| Formula | Case | Method | Remark | Result |
|---|---|---|---|---|
| iPrOH adsorbed on α-cristobalite SiO2(101) with 4.9 single silanols per nm² | coverage 0.61 per nm², intact | r2SCAN+rVV10 | - | slab deformation energy 0.28 eV; distortion energy of the adsorbate, E_dist,ads 0.02 eV; adsorbate-surface interaction energy relative to the deformed fragments -1.22 eV; dispersion component of the adsorption energy from the nonlocal correlation functional -0.17 eV |
| atomic Cl adsorbed on bare bixbyite Y2O3(111) | adsorbate surface density 0.52 × 10¹⁸ m⁻² | r2SCAN+rVV10 | the gap nearly closes, so it's sensitive to the cell and method | slab deformation energy 1.37 eV; adsorbate-surface interaction energy relative to the deformed fragments -4.21 eV; dispersion component of the adsorption energy from the nonlocal correlation functional -0.15 eV; ΔZPVE upon adsorption 0.03 eV; highest harmonic vibrational frequency of the adsorbate 217 1/cm |
| HCl on hydroxylated monoclinic HfO2(-111) with 2.3 terminal and 2.3 bridging OH per nm² | undissociated, 0.76 molecules/nm² | r2SCAN+rVV10 | at best metastable, as a reacted form is lower in r2SCAN+rVV10 | slab deformation energy 0.12 eV; distortion energy of the adsorbate, E_dist,ads 0.02 eV; adsorbate-surface interaction energy relative to the deformed fragments -0.75 eV; dispersion component of the adsorption energy from the nonlocal correlation functional -0.17 eV; ΔZPVE upon adsorption 0.06 eV; highest harmonic vibrational frequency of the adsorbate 2459 1/cm |
| SiH3(NiPr2) adsorbed on Ru(0001), with a full layer of H in fcc hollows | coverage 0.99 per nm², intact | r2SCAN+rVV10 | - | slab deformation energy 0.00 eV; distortion energy of the adsorbate, E_dist,ads 0.04 eV; adsorbate-surface interaction energy relative to the deformed fragments -0.68 eV; dispersion component of the adsorption energy from the nonlocal correlation functional -0.55 eV |
| SO2 adsorbed on the bare (0001) facet of Co | undissociated, 1.19 molecules/nm² | r2SCAN+rVV10 | - | slab deformation energy 0.21 eV; distortion energy of the adsorbate, E_dist,ads 1.30 eV; adsorbate-surface interaction energy relative to the deformed fragments -3.33 eV; dispersion component of the adsorption energy from the nonlocal correlation functional -0.33 eV; ΔZPVE upon adsorption 0.01 eV; highest harmonic vibrational frequency of the adsorbate 925 1/cm |
| Ti(NMe2)4 adsorbed on bare CoSi2(111), ending in a Si-Co-Si trilayer | undissociated, 0.91 molecules/nm² | r2SCAN+rVV10 | - | slab deformation energy 0.22 eV; distortion energy of the adsorbate, E_dist,ads 3.56 eV; adsorbate-surface interaction energy relative to the deformed fragments -6.85 eV; dispersion component of the adsorption energy from the nonlocal correlation functional -1.20 eV |
| HfCl4 adsorbed at the bare (110) facet of In0.5Ga0.5As | undissociated, 0.69 molecules/nm² | r2SCAN+rVV10 | the alloy is an ordered stand-in | slab deformation energy 0.49 eV; distortion energy of the adsorbate, E_dist,ads 2.02 eV; adsorbate-surface interaction energy relative to the deformed fragments -3.76 eV; dispersion component of the adsorption energy from the nonlocal correlation functional -0.46 eV; ΔZPVE upon adsorption 0.01 eV; highest harmonic vibrational frequency of the adsorbate 376 1/cm |
| trimethyl(pyrrolidino)silane adsorbed on bare θ-TaN(0001), ending in Ta | undissociated, 1.12 molecules/nm² | r2SCAN+rVV10 | the surface is metastable, as it has a lower form; at best metastable, as a reacted form is lower in r2SCAN+rVV10 | slab deformation energy 0.18 eV; distortion energy of the adsorbate, E_dist,ads 0.50 eV; adsorbate-surface interaction energy relative to the deformed fragments -1.94 eV; dispersion component of the adsorption energy from the nonlocal correlation functional -0.86 eV |
| hexafluoroacetylacetone (enol) adsorbed on bare Si0.5Ge0.5(100), with buckled dimers (p(2×2)) | undissociated, 0.82 molecules/nm² | r2SCAN+rVV10 | one random arrangement of the alloy | slab deformation energy 0.59 eV; distortion energy of the adsorbate, E_dist,ads 3.56 eV; adsorbate-surface interaction energy relative to the deformed fragments -6.72 eV; dispersion component of the adsorption energy from the nonlocal correlation functional -0.46 eV |
| Zr(NMe2)4 adsorbed on β-Si3N4(0001) with 6.0 F and 6.0 NH per nm² | undissociated, 0.67 molecules/nm² | r2SCAN+rVV10 | at best metastable, as a reacted form is lower in r2SCAN+rVV10 | slab deformation energy 0.03 eV; distortion energy of the adsorbate, E_dist,ads 0.33 eV; adsorbate-surface interaction energy relative to the deformed fragments -1.12 eV; dispersion component of the adsorption energy from the nonlocal correlation functional -0.73 eV |
| HCl adsorbed on chlorinated α-Al2O3(0001), with 5.1 terminal Cl and 5.1 bridging OH per nm² | undissociated, 0.73 molecules/nm² | r2SCAN+rVV10 | - | slab deformation energy 0.27 eV; distortion energy of the adsorbate, E_dist,ads 0.01 eV; adsorbate-surface interaction energy relative to the deformed fragments -0.47 eV; dispersion component of the adsorption energy from the nonlocal correlation functional -0.17 eV; ΔZPVE upon adsorption 0.05 eV; highest harmonic vibrational frequency of the adsorbate 2600 1/cm |
| adsorption structure of BCl3 on bare, non-hydroxylated β-Mo2N(001) | undissociated, 0.69 molecules/nm² | r2SCAN+rVV10 | the surface is metastable, as it has a lower form; at best metastable, as a reacted form is lower in r2SCAN+rVV10 | slab deformation energy 0.32 eV; distortion energy of the adsorbate, E_dist,ads 1.76 eV; adsorbate-surface interaction energy relative to the deformed fragments -4.67 eV; dispersion component of the adsorption energy from the nonlocal correlation functional -0.52 eV; ΔZPVE upon adsorption 0.00 eV; highest harmonic vibrational frequency of the adsorbate 673 1/cm |
| MeOH adsorbed on bare wurtzite ZnO(10-10) | undissociated, 0.75 molecules/nm² | r2SCAN+rVV10 | - | slab deformation energy 0.25 eV; distortion energy of the adsorbate, E_dist,ads 0.10 eV; adsorbate-surface interaction energy relative to the deformed fragments -1.79 eV; dispersion component of the adsorption energy from the nonlocal correlation functional -0.19 eV; ΔZPVE upon adsorption 0.06 eV; highest harmonic vibrational frequency of the adsorbate 3107 1/cm |
| Hf(NMe2)4 adsorbed on W(110), with half a layer of O in threefold hollows (2×1) | undissociated, 0.88 molecules/nm² | r2SCAN+rVV10 | partly dissociated, with a bond stretched by over 18%; at best metastable, as a reacted form is lower in r2SCAN+rVV10 | slab deformation energy 0.82 eV; distortion energy of the adsorbate, E_dist,ads 2.91 eV; adsorbate-surface interaction energy relative to the deformed fragments -6.75 eV; dispersion component of the adsorption energy from the nonlocal correlation functional -1.42 eV |
| AlMeCl2 adsorbed on Ir(111), with a quarter layer of O in fcc hollows (2×2) | coverage 0.98 per nm², intact | r2SCAN+rVV10 | at best metastable, as a reacted form is lower in r2SCAN+rVV10 | slab deformation energy 0.29 eV; distortion energy of the adsorbate, E_dist,ads 0.75 eV; adsorbate-surface interaction energy relative to the deformed fragments -3.27 eV; dispersion component of the adsorption energy from the nonlocal correlation functional -0.51 eV |
| NH3 adsorbed on bare NiAl(110) | coverage 1.08 per nm², intact | r2SCAN+rVV10 | - | slab deformation energy 0.08 eV; distortion energy of the adsorbate, E_dist,ads 0.01 eV; adsorbate-surface interaction energy relative to the deformed fragments -1.06 eV; dispersion component of the adsorption energy from the nonlocal correlation functional -0.14 eV; ΔZPVE upon adsorption 0.10 eV; highest harmonic vibrational frequency of the adsorbate 3527 1/cm |